Calculated properties

r2SCAN predicts that the (100) surface of Fe3Al2Si4 (space group Cmcm) (ending in Fe3Al2Si4 over Fe3Al2Si4) has a γ$_{surf}$ of 2.1 J m⁻².
r2SCAN gives the (10-11) surface of 1H-CaAlSi (space group P-6m2) (ending in Si over Ca) a work function of 4.0 eV.
PBE0 predicts that a Si$_\text{Hf}$-F$_\text{O}$ pair in ordered Hf$_{0.5}$Zr$_{0.5}$O$_2$ (space group Pc, #7) (ordered mixed crystal) (remark: some electrons of F_O–Si_Hf(-2) may be the host's own; some electrons of Si_Hf(-2) may be the host's own) has a pair binding energy ((F$_\text{O}$-Si$_\text{Hf}$)′′ from F$_\text{O}^{×}$ + Si$_\text{Hf}$′′, > 0 is attractive) of 0.82 eV.
r2SCAN predicts that the (113) face of U$_2$RhIn$_8$ (space group P4/mmm, #123) (terminated by 2 In over UIn) has a work function of 4.0 eV.
r2SCAN predicts that the (10$\bar{1}$0) face of ThAu$_2$ (space group P6/mmm, #191) (terminated by Au over Th) has an isotropic part of the surface stress tensor (positive for tension) of 1.7 N/m.
r²SCAN with HSE06 band edges gives S on F's site in ZrF4 (space group P21/c) (site 4e at 0.14 0.66 0.52) (remark: further charges may be stable) an emission linewidth at 300 K for hole capture by the -1 charge state of 0.71 eV.
r2SCAN gives the (0001) face of Mn$_3$Fe$_2$Si$_3$ (space group P6$_3$/mcm, #193) (terminated by a half layer of Fe over Mn$_3$Si$_3$) an isotropic part of the surface stress tensor (positive for tension) of 1.5 N/m.
r²SCAN+rVV10 with HSE06 band edges predicts that P on S's site in WS2 (space group P-6m2) (site 2h at 1/3 2/3 0.08, in the growth that favours it most) has an E$_{form}$ at the VBM (q = 0) of 1.24 eV and an E$_{form}$ at the VBM (q = -1) of 1.36 eV.